First-principles data

Calculations on rhombohedral KSc(CO3)2 [R-3] with r2SCAN yield a heat of formation of -2.27 eV/atom.
Calculations on PtHf$_{6}$C$_{4}$ [C2/m, No. 12] with HSE06 yield a heat of formation of -0.86 eV/atom.
Calculations on Ga$_{8}$Sb$_{7}$As [F$\bar{4}$3m, No. 216] with r2SCAN+rVV10 yield a heat of formation of -0.22 eV/atom.
Calculations on Re$_{3}$Ta$_{5}$ [P4/mmm, No. 123] with r2SCAN yield a heat of formation of -0.44 eV/atom.
Calculations on AgHg6F12 [R-3] with r2SCAN yield a heat of formation of -1.49 eV/atom.
With r2SCAN+rVV10, we obtain for gallium arsenide a heat of formation of -0.44 eV/atom. Experiment gives it a formation enthalpy of -17 kcal/mol (298 K).
Calculations on GaPdY [Pnma, No. 62] with r2SCAN yield a heat of formation of -0.94 eV/atom.
With r2SCAN, we obtain for Cd$_{2}$MgTb$_{3}$ [Cmmm, No. 65] a heat of formation of -0.30 eV/atom.